First-principles data

rhombohedral Ba3Y2Ge2Se4 in R-3m, No. 166; r2SCAN+rVV10, for the best-conducting or the mean polarisation (remark: above a zero of ε1 at 1.92 eV that is too damped to count); lowest plasmon resonance energy (max-conductivity or avg. polarization) 11.74 eV
hexagonal Ca3InO2 in P6_3/mmc, No. 194; r2SCAN, for the best-conducting or the mean polarisation (remark: above a zero of ε1 at 1.05 eV that is too damped to count); lowest plasmon resonance energy (max-conductivity or avg. polarization) 12.30 eV
MgZr2N3 in C2/c; r2SCAN, for the best-conducting or the mean polarisation; lowest plasmon resonance energy (max-conductivity or avg. polarization) 2.03 eV
cubic TiCrTc2 in Fm-3m, No. 225; r2SCAN, for the best-conducting or the mean polarisation (remark: above a zero of ε1 at 0.32 eV that is too damped to count); lowest plasmon resonance energy (max-conductivity or avg. polarization) 11.19 eV
rhombohedral PrYTe2 in R-3m, No. 166; r2SCAN+rVV10, for the best-conducting or the mean polarisation (remark: above a zero of ε1 at 2.24 eV that is too damped to count); lowest plasmon resonance energy (max-conductivity or avg. polarization) 15.60 eV
orthorhombic CsBa5Ta4Nb2O18 in Pmmm, No. 47; r2SCAN, for the best-conducting or the mean polarisation; lowest plasmon resonance energy (max-conductivity or avg. polarization) 2.07 eV
monoclinic Zr8C3N4 in C2/m, No. 12; r2SCAN, for the best-conducting or the mean polarisation (remark: above a zero of ε1 at 2.57 eV that is too damped to count); lowest plasmon resonance energy (max-conductivity or avg. polarization) 17.30 eV
trigonal NbIn4S2 in P-3m1, No. 164, wavelength: 633, thickness: 10; r2SCAN+rVV10, for the best-conducting or the mean polarisation; lowest plasmon resonance energy (max-conductivity or avg. polarization) 9.91 eV
Bi8Se in P-3m1; r2SCAN+rVV10, for the best-conducting or the mean polarisation; lowest plasmon resonance energy (max-conductivity or avg. polarization) 5.38 eV
Sc4O2S3 in P63/mmc; r2SCAN, for the best-conducting or the mean polarisation (remark: above a zero of ε1 at 0.54 eV that is too damped to count); lowest plasmon resonance energy (max-conductivity or avg. polarization) 11.41 eV
cubic CsCu3S3 in Pm-3n, No. 223; r2SCAN, for the best-conducting or the mean polarisation; lowest plasmon resonance energy (max-conductivity or avg. polarization) 1.91 eV
hexagonal TaCrGe in P-62m, No. 189, wavelength: 633, thickness: 10; PBEsol, for the best-conducting or the mean polarisation (remark: above a zero of ε1 at 0.27 eV that is too damped to count); lowest plasmon resonance energy (max-conductivity or avg. polarization) 20.70 eV
Mg2SiB2 in P-6m2; r2SCAN, for the best-conducting or the mean polarisation; lowest plasmon resonance energy (max-conductivity or avg. polarization) 5.46 eV
rhombohedral La4Pt3 in R-3c, No. 167; r2SCAN, for the best-conducting or the mean polarisation (remark: above a zero of ε1 at 0.74 eV that is too damped to count); lowest plasmon resonance energy (max-conductivity or avg. polarization) 2.60 eV
hexagonal magnesium diboride, wavelength: 633, thickness: 10; r2SCAN, for the best-conducting or the mean polarisation (remark: above a zero of ε1 at 2.34 eV that is too damped to count); lowest plasmon resonance energy (max-conductivity or avg. polarization) 20.09 eV
cubic RhPdAl2 in Fm-3m, No. 225, wavelength: 633, thickness: 10; PBEsol, for the best-conducting or the mean polarisation (remark: above a zero of ε1 at 2.28 eV that is too damped to count); lowest plasmon resonance energy (max-conductivity or avg. polarization) 18.92 eV